## N in place of O at the 180° domain wall on (010) in polar orthorhombic (Pca21) HfO2, with the tetragonal pattern kept and the polar layers in register, at -2% biaxial strain across the polar axis, charge -1, defect at (0.25, 0.75, 0.25) of the non-polar parent's cell, 3-fold O site, one defect per 52 Å² of wall
r2SCAN+rVV10 results
minimum N bond length at the lowest-energy domain-wall site: 2.05 angstrom
Q_B(N), lowest-energy site at the wall: -1.77 e
distance from N to its nearest bonded neighbor in the preferred domain: 1.97 angstrom
Bader charge of N in its preferred domain: -1.70 e